Relaxed structures from a DFT study of these cases:
- an As dangling bond (backed by two Ga) with S in place of the As near the interface of Al2O3 on As-terminated GaAs(001)
- an As dangling bond (backed by two Ga) near the interface of Al2O3 on As-terminated GaAs(001)

They can include metastable forms and reference structures, such as a clean host or a free molecule. Learned potentials proposed many of the starting structures, and made any amorphous part.

A periodic cell (Al56As55Ga48H3O78S, charge +1, net moment 1 μB), relaxed in HSE06:
241
Lattice="11.3358 0 0 0 11.3358 0 -0.0883 -0.3394 31.3893" pbc="T T T"
As 9.621 3.469 0.028
As 3.619 3.511 0.265
As 1.1 6.506 0.254
As 7.555 7.34 0.301
As 0.863 0.406 0.378
H 0.039 5.455 0.531
As 10.337 10.04 0.555
As 4.862 10.167 0.742
As 6.564 0.589 0.914
Ga 8.585 5.299 1.379
Ga 11.167 2.542 1.616
Ga 5.385 2.688 1.744
Ga 2.71 5.28 1.68
Ga 0.041 8.074 1.792
Ga 5.904 8.186 1.873
Ga 2.757 11.031 1.882
Ga 8.58 10.952 2.076
As 7.079 3.988 2.987
As 4.238 6.751 3.037
As 1.322 3.865 3.147
As 9.842 6.691 3.108
As 1.441 9.493 3.238
As 4.13 1.178 3.274
As 9.944 1.178 3.286
As 7.146 9.552 3.447
Ga 5.654 5.34 4.484
Ga 8.413 2.589 4.564
Ga 11.273 5.311 4.551
Ga 2.873 8.085 4.608
Ga 0.008 10.984 4.621
Ga 2.716 2.556 4.676
Ga 8.553 8.055 4.708
Ga 5.608 11.055 4.654
As 7.054 1.137 6.02
As 9.855 3.942 6.023
As 4.23 3.968 5.99
As 1.397 6.7 5.994
As 7.029 6.696 6.038
As 4.216 9.579 6.03
As 9.943 9.561 6.048
As 1.375 1.07 6.073
Ga 5.625 2.544 7.425
Ga 11.267 2.499 7.437
Ga 2.813 5.337 7.448
Ga 0.024 8.141 7.437
Ga 5.647 8.173 7.434
Ga 8.485 11.009 7.412
Ga 8.455 5.321 7.47
Ga 2.81 10.993 7.47
As 9.901 6.752 8.849
As 7.071 9.594 8.845
As 4.236 1.107 8.854
As 9.877 1.079 8.871
As 1.376 3.908 8.85
As 7.036 3.918 8.887
As 4.219 6.777 8.865
As 1.401 9.56 8.878
Ga 2.803 2.508 10.274
Ga 8.456 2.494 10.286
Ga 11.294 5.322 10.271
Ga 5.639 5.375 10.277
Ga 2.813 8.171 10.312
Ga 8.486 8.167 10.26
Ga 5.675 11.039 10.259
Ga 11.301 10.972 10.266
As 1.392 1.05 11.665
As 7.082 1.083 11.741
As 9.84 3.942 11.703
As 4.216 3.969 11.679
As 1.379 6.724 11.706
As 7.085 6.761 11.713
As 4.256 9.628 11.675
As 9.871 9.572 11.71
Ga 11.257 2.455 13.011
Ga 5.677 2.598 13.067
Ga 11.256 8.107 13.095
Ga 5.692 8.239 13.07
Ga 2.861 11.037 13.109
Ga 2.795 5.335 13.15
Ga 8.435 5.33 13.203
Ga 8.497 10.982 13.178
As 1.341 3.8 14.433
As 1.403 9.526 14.424
As 9.906 1.111 14.546
As 4.251 1.242 14.469
As 4.291 6.841 14.487
As 9.888 6.728 14.635
As 7.019 9.61 14.623
As 7.01 3.92 14.659
Ga 0.197 11.103 15.817
Ga 5.698 -0.066 15.912
Ga 11.19 5.04 15.909
Ga 2.848 8.224 15.899
Ga 2.795 2.549 15.978
Ga 5.462 5.326 16.012
Ga 8.426 8.156 16.043
Ga 8.449 2.445 16.072
As 1.903 6.106 16.981
As 9.967 9.746 17.093
As 3.739 10.272 17.145
As 1.886 0.65 17.399
S 7.051 1.085 17.351
As 3.664 4.401 17.433
As 10.082 3.563 17.497
As 7.032 6.674 17.526
H 1.454 6.381 18.398
Al 8.696 5.197 18.601
Al 10.03 9.858 19.469
Al 4.257 10.263 19.505
O 9.727 6.111 19.703
Al 6.382 7.401 19.747
O 10.887 8.337 19.971
O 5.051 8.723 20.022
O 8.396 10.183 20.022
O 5.383 0.285 20.09
O 8.186 4.33 20.161
O 2.582 10.306 20.177
O 2.741 1.971 20.278
O 2.222 7.479 20.256
Al 7.264 0.086 20.444
Al 1.491 0.566 20.438
O 5.476 3.245 20.423
Al 1.19 9.069 20.409
O 0.073 10.654 20.406
O 5.122 6.258 20.479
O 8.223 1.579 20.55
Al 4.461 1.783 20.582
O 0.264 1.952 20.615
O 0.353 4.622 20.636
Al 3.929 7.549 20.728
Al 7.241 3.061 20.814
O 2.84 4.67 20.828
Al 1.547 5.895 20.819
O 7.735 7.766 20.815
Al 9.882 4.755 20.938
Al 9.589 7.416 20.926
Al 1.534 3.256 20.963
Al 4.591 4.689 21.151
Al 9.984 1.653 21.286
Al 7.851 9.15 21.993
O 9.678 3.252 22.062
O 9.601 8.907 22.142
O 9.726 6.053 22.186
O 1.054 9.047 22.18
O 7.241 10.851 22.181
O 1.78 0.609 22.297
O 4.416 1.674 22.347
Al 10.934 10.122 22.412
O 10.14 0.393 22.49
O 1.313 6.355 22.53
O 3.748 7.711 22.461
O 7.01 2.878 22.59
O 1.473 3.429 22.902
O 4.851 4.502 22.864
O 4.173 10.239 22.924
Al 3.414 0.375 23.034
Al 2.054 7.898 23.037
O 6.651 8.477 23.218
Al 4.91 8.792 23.31
Al 5.448 2.602 23.449
Al 8.565 3.044 23.424
Al 1.347 1.784 23.589
Al 1.299 5.044 23.726
Al 7.527 0.209 23.809
Al 9.527 5.92 23.918
O 8.65 1.533 24.245
O 11.213 10.332 24.201
O 6.019 0.922 24.375
O 8.474 4.494 24.364
O 2.748 1.117 24.503
O 8.752 7.387 24.464
Al 10.059 0.399 24.573
O -0.027 1.785 24.632
Al 4.591 5.032 24.604
O 2.756 5.59 24.595
O 8.669 10.39 24.585
O 11.088 5.352 24.663
O 2.048 8.477 24.684
Al 6.707 7.644 24.874
O 4.955 3.3 24.957
O 6.272 5.914 25.037
O 4.905 8.23 24.975
Al 9.11 8.863 25.375
Al 0.772 9.511 25.418
Al 7.488 4.869 25.843
Al 3.459 9.005 25.84
O 4.245 10.591 25.94
Al 5.603 0.359 26.011
Al 2.859 0.537 26.194
O 7.564 8.497 26.287
O 10.724 8.74 26.305
Al -0.014 1.97 26.422
Al 2.732 6.019 26.391
O 1.924 10.326 26.402
O 10.309 0.495 26.51
O 4.143 5.019 26.483
Al 10.817 5.109 26.511
O 8.975 5.601 26.601
Al 4.729 3.37 26.736
O 4.455 1.503 26.843
O 1.716 1.858 26.822
O 6.985 0.044 26.927
O 10.608 3.451 26.971
O 6.547 3.816 26.968
O 1.139 5.597 26.962
O 3.158 7.669 26.979
Al 7.708 8.384 28.015
Al 11.112 8.667 28.128
Al 10.33 0.294 28.284
O 3.761 3.14 28.423
Al 8.822 5.635 28.381
O 7.416 6.719 28.495
Al 6.939 0.117 28.644
Al 1.738 2.35 28.568
O 10.547 5.503 28.625
O 9.402 8.59 28.63
O 11.211 1.754 28.704
Al 6.805 3.558 28.743
O 1.039 7.605 28.69
O 0.196 10.324 28.668
Al 4.446 1.383 28.753
Al 2.958 7.694 28.773
O 8.472 4.01 28.878
Al 1.047 5.725 28.902
O 5.138 -0.256 28.988
O 6.233 1.914 28.989
O 8.8 -0.003 29.111
O 2.665 0.877 29.069
Al 10.549 3.52 29.056
O 1.063 3.881 29.136
O 2.91 5.884 29.073
O 7.106 9.528 29.229
O 4.836 7.78 29.302
O 5.661 4.849 29.408
O 2.938 9.416 29.384
Al 3.903 4.477 29.636
Al 1.75 10.735 29.564
Al 4.752 9.537 29.746
Al 6.103 6.561 29.752
Al 8.793 9.718 29.972
H 6.85 0.417 30.847

A periodic cell (Al56As55Ga48H3O78S), relaxed in HSE06:
241
Lattice="11.3358 0 0 0 11.3358 0 -0.0883 -0.3394 31.3893" pbc="T T T"
As 9.623 3.469 0.03
As 3.621 3.515 0.265
As 1.103 6.507 0.253
As 7.551 7.334 0.302
As 0.865 0.405 0.375
H 0.041 5.456 0.527
As 10.337 10.041 0.553
As 4.863 10.164 0.741
As 6.564 0.588 0.91
Ga 8.586 5.298 1.383
Ga 11.169 2.546 1.621
Ga 5.387 2.689 1.744
Ga 2.712 5.283 1.682
Ga 0.045 8.074 1.793
Ga 5.905 8.185 1.878
Ga 2.759 11.031 1.881
Ga 8.582 10.954 2.077
As 7.082 3.988 2.988
As 4.242 6.752 3.042
As 9.847 6.692 3.109
As 1.327 3.868 3.151
As 1.445 9.493 3.237
As 4.133 1.179 3.273
As 9.948 1.178 3.288
As 7.151 9.553 3.449
Ga 5.661 5.343 4.493
Ga 8.419 2.593 4.572
Ga 11.279 5.315 4.559
Ga 2.878 8.09 4.616
Ga 0.015 10.986 4.628
Ga 2.724 2.559 4.682
Ga 8.562 8.058 4.715
Ga 5.613 11.059 4.66
As 7.06 1.142 6.025
As 9.861 3.947 6.027
As 4.238 3.97 5.995
As 1.402 6.706 5.999
As 7.038 6.699 6.042
As 4.223 9.583 6.034
As 1.383 1.072 6.077
As 9.956 9.56 6.053
Ga 11.277 2.503 7.446
Ga 5.634 2.55 7.44
Ga 5.658 8.18 7.442
Ga 8.498 11.012 7.415
Ga 2.822 5.344 7.455
Ga 8.464 5.327 7.484
Ga 0.036 8.144 7.458
Ga 2.819 10.998 7.484
As 7.087 9.6 8.843
As 4.245 1.113 8.864
As 9.887 1.079 8.871
As 1.385 3.916 8.851
As 7.047 3.925 8.898
As 4.229 6.784 8.865
As 9.911 6.755 8.864
As 1.416 9.565 8.894
Ga 2.808 2.521 10.286
Ga 8.469 2.492 10.296
Ga -0.029 5.321 10.293
Ga 5.647 5.388 10.29
Ga 2.839 8.179 10.334
Ga 8.498 8.18 10.278
Ga -0.028 10.979 10.284
Ga 5.696 11.047 10.268
As 1.399 1.065 11.671
As 9.859 3.921 11.71
As 4.227 3.977 11.684
As 1.396 6.731 11.71
As 7.091 6.775 11.72
As 4.302 9.631 11.684
As 9.881 9.583 11.726
As 7.093 1.092 11.752
Ga 11.259 2.437 13.062
Ga 5.686 2.61 13.086
Ga 11.283 8.117 13.115
Ga 5.736 8.261 13.126
Ga 2.889 11.05 13.09
Ga 2.809 5.343 13.164
Ga 8.451 5.329 13.187
Ga 8.504 10.995 13.207
As 1.353 3.808 14.448
As 1.419 9.594 14.387
As 4.254 1.254 14.473
As 4.292 6.864 14.496
As 9.903 1.096 14.606
As 9.87 6.729 14.597
As 7.016 3.947 14.662
As 7.076 9.626 14.693
Ga 5.704 -0.044 15.927
Ga 11.185 5.081 15.888
Ga 2.808 8.257 15.878
Ga 0.112 11.01 15.9
Ga 2.796 2.553 16.006
Ga 5.474 5.366 16.028
Ga 8.439 2.468 16.089
Ga 8.594 8.246 16.124
As 1.887 6.148 16.971
As 3.741 10.277 17.136
As 10.591 9.156 17.151
As 1.879 0.642 17.398
S 6.983 1.179 17.381
As 3.66 4.437 17.432
As 10.085 3.603 17.489
As 7.059 6.727 17.512
H 1.434 6.432 18.385
Al 8.685 5.228 18.591
Al 10.089 9.822 19.353
Al 4.27 10.259 19.485
O 9.699 6.133 19.716
Al 6.394 7.41 19.738
O 8.475 10.222 19.895
O 5.06 8.723 20.024
O 5.399 0.276 20.071
O 8.18 4.329 20.148
O 10.904 8.321 20.099
O 2.612 10.311 20.183
O 2.75 1.987 20.263
O 2.239 7.488 20.259
Al 7.312 0.061 20.368
Al 1.5 0.57 20.381
O 5.473 3.242 20.409
Al 1.206 9.078 20.406
O 0.095 10.649 20.387
O 8.231 1.578 20.539
O 5.134 6.259 20.484
Al 4.47 1.771 20.554
O 0.269 1.958 20.588
O 0.345 4.634 20.623
Al 3.942 7.55 20.728
Al 7.238 3.051 20.785
O 2.831 4.686 20.819
Al 1.534 5.914 20.797
O 7.723 7.799 20.838
Al 1.533 3.265 20.934
Al 9.87 4.762 20.921
Al 9.583 7.431 20.952
Al 4.584 4.686 21.127
Al 9.989 1.648 21.253
O 9.683 3.249 22.043
Al 7.84 9.119 22.063
O 7.263 10.826 22.129
O 9.708 6.044 22.192
O 9.581 8.904 22.202
O 1.086 9.077 22.187
O 1.781 0.619 22.265
O 4.422 1.656 22.325
Al 10.932 10.117 22.367
O 10.147 0.397 22.474
O 1.303 6.363 22.519
O 3.753 7.7 22.467
O 7.007 2.875 22.569
O 4.839 4.486 22.848
O 1.468 3.433 22.884
Al 3.402 0.371 23.006
Al 2.054 7.901 23.025
O 4.157 10.229 22.974
O 6.636 8.474 23.263
Al 4.894 8.778 23.332
Al 5.441 2.603 23.419
Al 8.563 3.039 23.393
Al 1.343 1.784 23.554
Al 1.291 5.044 23.701
Al 7.524 0.207 23.76
Al 9.518 5.909 23.917
O 8.645 1.528 24.216
O 11.204 10.328 24.18
O 6.022 0.908 24.353
O 8.47 4.477 24.358
Al 10.056 0.395 24.524
O 2.739 1.115 24.482
O 8.739 7.369 24.479
O -0.029 1.783 24.605
Al 4.581 5.018 24.587
O 2.748 5.577 24.582
O 8.652 10.388 24.564
O 11.084 5.342 24.657
O 2.037 8.453 24.685
O 4.962 3.291 24.942
Al 6.689 7.632 24.902
O 6.265 5.899 25.038
O 4.887 8.209 24.996
Al 9.101 8.863 25.355
Al 0.761 9.506 25.392
Al 7.485 4.849 25.832
Al 3.44 9.002 25.84
O 4.242 10.583 25.945
Al 5.605 0.349 25.989
Al 2.856 0.529 26.169
O 7.562 8.497 26.292
O 10.716 8.741 26.293
Al -0.014 1.963 26.384
Al 2.724 6.014 26.372
O 1.919 10.316 26.381
O 10.309 0.496 26.495
O 4.131 5.005 26.47
Al 10.815 5.094 26.497
O 8.972 5.578 26.598
Al 4.727 3.361 26.721
O 4.454 1.497 26.827
O 1.708 1.842 26.814
O 6.978 0.042 26.922
O 10.618 3.437 26.965
O 6.542 3.806 26.963
O 1.133 5.592 26.957
O 3.146 7.66 26.979
Al 7.716 8.379 28.018
Al 11.113 8.667 28.112
Al 10.332 0.295 28.266
O 3.766 3.132 28.414
Al 8.82 5.618 28.376
O 7.422 6.713 28.497
Al 6.936 0.109 28.637
Al 1.724 2.335 28.559
O 10.543 5.487 28.629
O 9.408 8.588 28.629
Al 4.443 1.374 28.736
O 11.21 1.747 28.72
Al 6.798 3.548 28.736
O 1.031 7.598 28.684
O 0.197 10.323 28.657
Al 2.952 7.685 28.769
O 8.466 3.995 28.876
Al 1.044 5.717 28.893
O 5.135 -0.265 28.984
O 6.229 1.904 28.985
O 8.803 -0.002 29.099
O 2.663 0.871 29.064
Al 10.553 3.51 29.059
O 1.067 3.874 29.13
O 2.906 5.877 29.072
O 7.113 9.526 29.228
O 4.835 7.775 29.299
O 5.658 4.845 29.401
O 2.932 9.408 29.382
Al 3.9 4.468 29.627
Al 1.747 10.732 29.561
Al 6.102 6.555 29.75
Al 4.744 9.531 29.744
Al 8.802 9.724 29.964
H 6.85 0.414 30.842

A periodic cell (Al56As55Ga48H3O78S, charge +2), relaxed in HSE06:
241
Lattice="11.3358 0 0 0 11.3358 0 -0.0883 -0.3394 31.3893" pbc="T T T"
As 9.617 3.462 0.03
As 3.624 3.502 0.266
As 1.102 6.498 0.257
As 7.561 7.339 0.297
As 0.866 0.401 0.384
H 0.04 5.447 0.536
As 10.341 10.032 0.552
As 4.864 10.162 0.742
As 6.567 0.582 0.915
Ga 8.591 5.296 1.374
Ga 11.173 2.534 1.605
Ga 5.394 2.681 1.742
Ga 2.714 5.272 1.677
Ga 0.047 8.069 1.79
Ga 5.908 8.181 1.867
Ga 2.764 11.024 1.882
Ga 8.587 10.943 2.072
As 7.09 3.98 2.985
As 4.248 6.739 3.031
As 1.33 3.853 3.142
As 9.851 6.683 3.108
As 1.449 9.484 3.237
As 4.141 1.169 3.275
As 9.954 1.169 3.278
As 7.154 9.542 3.441
Ga 5.664 5.33 4.475
Ga 11.285 5.3 4.54
Ga 8.428 2.578 4.554
Ga 2.884 8.073 4.597
Ga 0.015 10.977 4.612
Ga 5.621 11.042 4.645
Ga 2.727 2.548 4.668
Ga 8.562 8.048 4.7
As 7.077 1.118 6.012
As 9.872 3.927 6.017
As 4.244 3.956 5.986
As 1.413 6.684 5.988
As 7.041 6.685 6.032
As 4.232 9.562 6.023
As 9.95 9.555 6.042
As 1.389 1.058 6.066
Ga 5.647 2.524 7.397
Ga 11.287 2.488 7.426
Ga 2.83 5.324 7.441
Ga 8.471 5.308 7.45
Ga 0.038 8.132 7.409
Ga 5.66 8.156 7.425
Ga 2.826 10.979 7.448
Ga 8.5 10.996 7.415
As 4.262 1.088 8.831
As 9.921 6.742 8.826
As 7.081 9.571 8.85
As 9.906 1.068 8.874
As 1.398 3.891 8.853
As 7.059 3.893 8.864
As 4.239 6.758 8.869
As 1.418 9.543 8.857
Ga 2.847 2.487 10.248
Ga -0.022 5.326 10.246
Ga 8.507 8.139 10.242
Ga 5.673 11.015 10.247
Ga 8.484 2.492 10.268
Ga 5.664 5.332 10.251
Ga 2.817 8.156 10.291
Ga 0.002 10.955 10.25
As 1.463 1.018 11.652
As 7.1 1.068 11.707
As 4.245 3.943 11.681
As 9.862 3.959 11.691
As 1.399 6.71 11.705
As 7.121 6.697 11.694
As 9.906 9.545 11.686
As 4.239 9.611 11.679
Ga 0.012 2.489 12.909
Ga 5.716 2.566 13.049
Ga 5.667 8.148 12.977
Ga 2.82 5.317 13.137
Ga 11.275 8.088 13.089
Ga 8.521 10.968 13.106
Ga 8.473 5.318 13.243
Ga 2.868 11.003 13.171
As 9.999 1.121 14.387
As 1.38 3.783 14.424
As 4.337 1.216 14.512
As 4.309 6.808 14.485
As 1.356 9.499 14.501
As 7.051 9.491 14.474
As 7.027 3.864 14.691
As 9.929 6.747 14.689
Ga 5.74 11.03 15.8
Ga 0.136 11.147 15.822
Ga 8.668 2.456 15.929
Ga 11.244 5.03 15.914
Ga 2.863 8.184 15.904
Ga 2.828 2.528 15.972
Ga 5.484 5.308 16.028
Ga 8.4 8.17 16.037
As 1.951 6.067 16.998
As 9.46 10.222 17.103
S 7.717 0.46 17.164
As 3.76 10.244 17.153
As 1.895 0.638 17.379
As 3.697 4.363 17.447
As 10.125 3.561 17.51
As 7.037 6.674 17.535
H 1.494 6.341 18.41
Al 8.706 5.198 18.606
Al 9.936 9.941 19.493
Al 4.236 10.287 19.527
O 9.745 6.111 19.699
Al 6.351 7.409 19.753
O 10.807 8.406 19.863
O 5.026 8.742 20.02
O 5.374 0.329 20.082
O 8.305 10.18 20.121
O 8.188 4.336 20.158
O 2.171 7.494 20.242
O 2.548 10.323 20.163
O 2.721 1.981 20.29
O 5.471 3.268 20.437
Al 1.129 9.096 20.375
O 0.038 10.692 20.371
Al 1.467 0.581 20.472
O 5.083 6.279 20.469
Al 7.21 0.113 20.559
O 8.184 1.595 20.559
Al 4.439 1.817 20.611
O 0.246 1.97 20.633
O 0.34 4.629 20.65
Al 3.886 7.574 20.716
O 2.827 4.681 20.836
Al 1.533 5.902 20.836
O 7.718 7.758 20.803
Al 7.234 3.094 20.859
Al 9.565 7.433 20.899
Al 1.52 3.268 20.99
Al 9.876 4.77 20.959
Al 4.576 4.714 21.172
Al 9.966 1.669 21.307
Al 7.83 9.165 21.977
O 9.651 3.266 22.076
O 9.586 8.912 22.119
O 1 9.051 22.147
O 9.71 6.078 22.182
O 1.767 0.62 22.314
O 7.205 10.867 22.257
O 4.405 1.694 22.367
O 3.711 7.74 22.445
Al 10.898 10.127 22.442
O 10.111 0.395 22.486
O 1.297 6.369 22.539
O 7 2.895 22.623
O 1.461 3.441 22.917
O 4.844 4.531 22.878
O 4.179 10.262 22.875
Al 2.021 7.926 23.028
Al 3.406 0.386 23.053
O 6.631 8.473 23.197
Al 4.891 8.806 23.296
Al 5.439 2.605 23.484
Al 8.557 3.056 23.46
Al 1.338 1.797 23.616
Al 1.29 5.061 23.745
Al 7.516 0.218 23.877
Al 9.515 5.942 23.921
O 11.204 10.347 24.212
O 8.646 1.543 24.276
O 6.004 0.949 24.405
O 8.465 4.518 24.378
O 2.739 1.125 24.517
O 8.742 7.409 24.463
Al 10.051 0.407 24.621
Al 4.579 5.053 24.622
O 2.745 5.606 24.609
O 8.67 10.398 24.618
O -0.039 1.793 24.651
O 11.074 5.37 24.665
O 2.033 8.512 24.67
Al 6.688 7.66 24.869
O 4.926 3.318 24.971
O 6.261 5.932 25.047
O 4.886 8.249 24.96
Al 9.096 8.864 25.402
Al 0.759 9.526 25.436
Al 3.444 9.018 25.842
Al 7.479 4.895 25.862
O 4.232 10.603 25.934
Al 5.585 0.372 26.037
Al 2.848 0.55 26.213
O 7.541 8.503 26.291
O 10.716 8.748 26.316
Al 2.72 6.028 26.409
O 1.915 10.337 26.416
O 10.302 0.5 26.527
Al -0.025 1.983 26.451
O 4.136 5.038 26.498
Al 10.803 5.124 26.517
O 8.97 5.625 26.614
O 1.708 1.874 26.83
Al 4.716 3.387 26.753
O 6.979 0.051 26.931
O 4.44 1.514 26.858
O 10.591 3.468 26.975
O 6.538 3.83 26.974
O 1.123 5.61 26.97
O 3.141 7.684 26.979
Al 7.688 8.389 28.021
Al 11.1 8.673 28.145
Al 10.321 0.299 28.303
O 3.749 3.152 28.431
Al 8.816 5.649 28.398
O 7.402 6.723 28.497
Al 1.734 2.363 28.578
O 10.538 5.512 28.647
O 9.385 8.595 28.632
Al 6.932 0.128 28.651
O 11.202 1.766 28.697
O 1.031 7.614 28.702
O 0.188 10.33 28.679
Al 4.438 1.396 28.771
Al 6.799 3.569 28.75
Al 2.951 7.705 28.778
O 8.465 4.021 28.886
Al 1.037 5.735 28.916
O 5.131 -0.245 28.99
O 6.226 1.924 28.994
O 8.789 -0.001 29.123
O 2.656 0.886 29.073
Al 10.538 3.534 29.066
O 1.054 3.89 29.144
O 2.902 5.893 29.07
O 7.088 9.533 29.236
O 4.83 7.785 29.302
O 5.651 4.855 29.416
O 2.938 9.425 29.386
Al 3.894 4.488 29.644
Al 1.748 10.741 29.568
Al 4.755 9.543 29.745
Al 6.093 6.565 29.756
Al 8.777 9.716 29.981
H 6.849 0.418 30.848
